Q: What does r2SCAN+rVV10 give for the reaction O-H* + MoO2Cl2 → O-MoO2Cl* + HCl at a full inhibitor layer of trimethoxy(propyl)silane (bound by Si(nPr)(OMe)3 + H* → SiC5H13O2* + CH4O; 0.7 per nm²) on methyl-functionalized amorphous SiO$_{2}$ (model of SiOCH) with 2.8 Si-CH$_{3}$/nm² and 1.4 OH/nm² (1.45 nm² periodic slab model) (remark: one patch of a glass that a learned potential made; the slab may have a lower form)?
A: The q$_{B}$(reacting O, TS) from Bader charge analysis is -1.43 e, the q$_{B}$(reacting H, TS) from Bader charge analysis is 0.50 e, the q$_{B}$(reacting Mo, TS) from Bader charge analysis is 2.55 e and the q$_{B}$(reacting Cl, TS) from Bader charge analysis is -0.52 e.